crystal  space group  theory  average volume per atom [Å³/atom]
Cr-Zn compound CrZn  P4/nmm  DFT-HSE06  13
MgCdZnHgTe4  Pmm2  DFT-PBEsol  32
Sr6TaSe8  Fm-3m  DFT-r2SCAN  31
Mn-Fe-Al compound Mn2FeAl3  P4/mmm  SevenNet-l3i5 (machine-learned potential)  13